First-principles data

Crystal, Space group, Case, Method, Result
CuNbRhRu, Pmmm, using the NbRuNiCu cell parameters, HSEsol, density of states within about 0.2 eV of the Fermi level 0.639 states/eV per atom; mean Fermi velocity 3.756 10⁵ m/s
AsRhTi, P-62m, -, r2SCAN+SOC, density of states within about 0.2 eV of the Fermi level 0.540 states/eV per atom
VW3, Fm-3m, -, r2SCAN meta-GGA, "density of states within about 0.2 eV of the Fermi level 0.390 states/eV per atom; mean Fermi velocity 7.257 10⁵ m/s; Drude plasma energy (mean over directions) 6.870 eV; resistivity times mean free path, ρλ (mean over directions) 9.305 10⁻¹⁶ Ω m²"
Al5Ga, Cmmm, -, WC, density of states within about 0.2 eV of the Fermi level 0.405 states/eV per atom
MoTaTiW, F-43m, -, mBEEF, density of states within about 0.2 eV of the Fermi level 1.116 states/eV per atom; mean Fermi velocity 5.371 10⁵ m/s
CoIrMoW, Pmmm, -, PBEsol+SOC, density of states within about 0.2 eV of the Fermi level 0.581 states/eV per atom
GaMg2, P63/mmc, -, LDA (VWN)+SOC, density of states within about 0.2 eV of the Fermi level 0.378 states/eV per atom
Ti2Cu2InGa, P-6m2, -, OFR2, density of states within about 0.2 eV of the Fermi level 0.913 states/eV per atom
Au6ScZr, P4/mmm, -, WC, density of states within about 0.2 eV of the Fermi level 0.882 states/eV per atom
AgIrSc2, Fm-3m, using the Sc2IrCu cell parameters, SCAN+rVV10, density of states within about 0.2 eV of the Fermi level 0.471 states/eV per atom; mean Fermi velocity 5.536 10⁵ m/s
AuZr, Cmcm, using the ZrRh cell parameters, AM05, density of states within about 0.2 eV of the Fermi level 0.979 states/eV per atom; mean Fermi velocity 2.658 10⁵ m/s
Cu4LiY, F-43m, -, DFT-LDA, density of states within about 0.2 eV of the Fermi level 0.599 states/eV per atom
TiSTe, P3m1, -, r2SCAN meta-GGA, density of states within about 0.2 eV of the Fermi level 0.452 states/eV per atom
C4Nb3Ti, Cmmm, -, GGA-PBEsol, density of states within about 0.2 eV of the Fermi level 0.351 states/eV per atom; shear modulus (Hill average) 214.3 GPa; Young's modulus (Hill average) 521.9 GPa; Poisson's ratio (Hill average) 0.217; longitudinal speed of sound in a polycrystal 9.060 km/s; transverse speed of sound in a polycrystal 5.444 km/s
LuNSc2, R-3m, -, GGA-PBEsol, density of states within about 0.2 eV of the Fermi level 1.121 states/eV per atom; mean Fermi velocity 1.708 10⁵ m/s; shear modulus (Hill average) 37.21 GPa; Young's modulus (Hill average) 96.39 GPa; elastic constant C11 165.6 GPa; elastic constant C12 51.02 GPa
SrRh2As2, I4/mmm, +1.2% uniaxial strain along [001], HSE06 hybrid DFT, "density of states within about 0.2 eV of the Fermi level 0.357 states/eV per atom; energy relative to the unstrained cell 0.590 meV/atom; uniaxial stress, positive in tension 0.897 GPa"